Calculated properties

Compound & System & Functional & Hf-O Wiberg bond order (bond to the leaving group) & Hf-O Wiberg bond order (forming bond) \\
\hline
first transition state in the aqueous cleavage of the Hf-O bond of Hf(OH)3-OTi(OH)3 (a cluster model of doped or mixed HfO2) by H3PO4 & 3 further explicit waters, etchant at 1 mol/L, a path on which the metal first binds the new group; at this point: Hf-O forms & ωB97M-V/SMD//B3LYP-D4 & 0.62 & 0.12 \\